Task: estimate the DFT-r2SCAN result for Al3AuLa3Ge2 in P-62m.
Answer: electric field gradient (EFG) Vzz at gold nuclei -4.99 ×10²¹ V/m² and ηQ(Au) 0.00

Task: estimate the r2SCAN with HSE06 band edges result for a B self-interstitial (B_i) in Tl3BS3 in P21/m (in the growth that favours it most) (remark: further charges may be stable).
Answer: formation energy with the Fermi level at midgap 2.24 eV

Q: What does r2SCAN+rVV10 with HSE06 band edges give for cubic PbTe (100) covered by cubic In2O3 (100) (remark: this method missed its lab check)?
A: The conduction band offset (film relative to the substrate) is -0.43 eV.

Task: estimate the DFT-r2SCAN result for GaYLaGe in Amm2.
Answer: electric field gradient (EFG) Vzz at lanthanum nuclei -3.47 ×10²¹ V/m², ηQ(La) 0.73, magnitude of the La quadrupole coupling constant 17.3 MHz, highest NQR transition frequency for La 3.49 MHz, electric field gradient (EFG) Vzz at yttrium nuclei 0.90 ×10²¹ V/m² and ηQ(Y) 0.03

Q: What does r2SCAN+rVV10 give for Rb6InS4 in P63mc?
A: The In–S nearest-neighbor distance is 2.50 Å and the Rb–S nearest-neighbor distance is 3.34 Å.

Task: estimate the HSE06+SOC result for holes in Sc2Pd2O7 in Fd-3m (remark: The holes are so heavy that they may hop rather than move in bands, which the calculation assumes).
Answer: thermoelectric power at room temperature and a carrier density of 1e+18 cm⁻³ 838 μV/K, thermoelectric power at room temperature and a carrier density of 1e+19 cm⁻³ 639 μV/K, thermoelectric power at room temperature and a carrier density of 1e+20 cm⁻³ 442 μV/K and thermoelectric power at room temperature and a carrier density of 1e+21 cm⁻³ 250 μV/K

Task: estimate the r2SCAN+rVV10 result for Ba2IrInN in P4/mmm.
Answer: electric field gradient (EFG) Vzz at iridium nuclei -58.6 ×10²¹ V/m² and ηQ(Ir) 0.00

Task: estimate the DFT-r2SCAN result for Mg2Ca5Sr4 in P2/m.
Answer: density of states at the Fermi energy 0.70 per eV per atom and γ_band 18.0 mJ/(mol K²)

Task: estimate the HSE06+SOC result for ordered Hf0.5Zr0.5S3 in Pm.
Answer: intrinsic conductivity normalised by the relaxation time τ at 900 K 7e-05 ×10¹⁸ per Ω m s

Task: estimate the r2SCAN+rVV10 with HSE06 band edges result for the 2D heterostructure SnS/Bi2Te2S (remark: unreliable, as it has next to no gap; this method failed a lab check: barrier for holes).
Answer: valence band offset (bottom layer relative to the top layer) -0.424 eV

Task: estimate the r2SCAN+rVV10 result for 193Ir Mössbauer spectroscopy of cesium hexachloroiridate (Cs2IrCl6) in Fm-3m.
Answer: Mössbauer quadrupole splitting of iridium 5.51 mm/s, electric field gradient (EFG) Vzz at iridium nuclei 35.7 ×10²¹ V/m² and ηQ(Ir) 0.00

Q: What does r2SCAN+rVV10 give for I4/mmm Ca4As2O(001) on I-42d SiO2(110)?
A: The interfacial work of separation is 0.50 J/m² and the interfacial dipole energy is -1.53 eV.

Q: What does r2SCAN with HSE06 band edges give for Cl on O's site in Lu6WO12 in R-3 (site 18f at 0.03 0.18 0.89, in the growth that favours it most) (remark: further charges may be stable)?
A: The formation energy with the Fermi level at midgap is 0.91 eV.

Q: What does r2SCAN+rVV10 give for TiN(001) on Mo2C(101) (ζ-Fe2N structure)?
A: The interfacial work of separation is 2.86 J/m², the interfacial work of adhesion (bounded above by 2γ of the metal) is 2.86 J/m² and the Young contact angle θY is 42 deg.

Q: What does DFT-r2SCAN give for FeBaRbH6 in F-43m?
A: The magnitude of the Ba quadrupole coupling constant is 12.9 MHz, the highest NQR transition frequency for Ba is 6.47 MHz, the electric field gradient (EFG) Vzz at iron nuclei is 12.2 ×10²¹ V/m², the ηQ(Fe) is 0.00, the electric field gradient (EFG) Vzz at hydrogen nuclei is 0.86 ×10²¹ V/m² and the ηQ(H) is 0.03.

Task: estimate the HSE06+SOC result for holes in BiTeSe3 in P21/m.
Answer: thermoelectric power at 600 K and a carrier density of 1e+18 cm⁻³ 1 μV/K, thermoelectric power at 600 K and a carrier density of 1e+19 cm⁻³ 1 μV/K and thermoelectric power at 600 K and a carrier density of 1e+20 cm⁻³ 1 μV/K